{"compound": "rhombohedral indium gallium aluminum oxide (InGa₂AlO₆)", "space_group": "R3", "system": "uniaxial [112̄0] strain of -3%", "method": "DFT-PBEsol", "volume [Å³/atom]": 10}
{"compound": "trigonal PbSiN₂", "space_group": "P3m1", "method": "r2SCAN+rVV10", "computed band gap [eV]": 1.2}
{"compound": "ordered MgBr₁.₅Cl₀.₅", "system": "freestanding sheet", "method": "rev-vdW-DF2", "ionization energy [eV]": 6.8}
{"compound": "monoclinic magnesium zinc oxide (MgZn₂O₃)", "space_group": "Cc", "system": "uniaxial [001] strain of -4.5%", "method": "rigid-ion Morse (force field)", "volume [Å³/atom]": 12}
{"compound": "tetragonal rubidium yttrium chromium oxide (RbYCr₂O₆)", "space_group": "P4/mmm", "system": "ferromagnetic", "method": "DFT-PBE", "net moment [μB/atom]": 0.4}
{"compound": "cadmium iodide (CdI₂)", "system": "freestanding sheet, both in-plane lattice constants changed by +3%", "method": "DFT-PBEsol", "hole mass (harmonic mean over directions) [m_e]": 0.633, "energy relative to the unstrained cell [meV/atom]": 9.638, "mean in-plane stress, positive in tension [N/m]": 0.955}
{"compound": "trigonal RbAgGeF₆", "space_group": "P3m1", "system": "uniaxial [0001] strain of -0.8%", "method": "HSE06@PBE", "computed smallest direct gap [eV]": 5.084}
{"compound": "rhombohedral Na₂TaAsO₆", "space_group": "R3̄", "method": "MACE-MPA-0 (machine-learned potential)", "energy of formation [eV/atom]": -2.1}
{"compound": "PbS", "system": "sheet, on the lattice of PbSe", "method": "HSE06@PBE", "computed band gap [eV]": 2.2}
{"compound": "orthorhombic AlB₃N₄", "space_group": "Pmm2", "system": "1 GPa", "method": "HSE06@PBE", "computed smallest direct gap [eV]": 4.133}
{"compound": "Mg3Ni3As4", "space_group": "P-43m", "method": "MACE-MPA-0 (machine-learned potential)", "volume [Å³/atom]": 19}
{"compound": "orthorhombic In₂AlN₂As", "space_group": "Imm2", "method": "MACE-MPA-0 (machine-learned potential)", "remark": "without LO-TO splitting", "top optical phonon [cm-1]": 650}